Simulation summary

Crystal	Symmetry	System	Method	Remark	Result
MgIn₄Ga₄ intermetallic	#139	-	GAM	doubtful: it includes the strain energy of another functional's geometry	E_f 0.0 eV per atom
V5Pd	C2/m	Cr substituting for V (site 2 of 3), 1 in 20	r2SCAN	-	lattice constant a 4.364 Å; b lattice parameter 12.26 Å; lattice parameter c 2.995 Å; mean dopant–neighbour distance over the 14 closest atoms 2.745 Å; volume change per atom -0.552 %
LaCu2Zn4	I4/mmm	(101) surface, 8.0 Å film	r2SCAN	-	N(E) within ~0.2 eV of EF 0.546 states/eV per atom
sodium titanium aluminum nitride (NaTi₁₅Al₈N₈)	#156	-	HSE06	-	N(E) within ~0.4 eV of EF 0.308 states/eV per atom
CoAg₃Cu₂ intermetallic	#156	(112̄0) facet, 4.1 Å thick film	BEEF-vdW	-	DOS spin polarization near EF -33.87 %; max. atomic spin moment ms 1.883 μB
AgCuS	Pnma	(100) surface, 7.9 Å film	r2SCAN	-	surface energy 0.7 J/m2
W₄Ni₉ intermetallic	#166	(101̄1) facet, 7.9 Å thick film	r2SCAN	-	workfunction 4.7 eV
L10 PdCd	-	-	r2SCAN	-	N(E) within ~0.4 eV of EF 0.279 states/eV per atom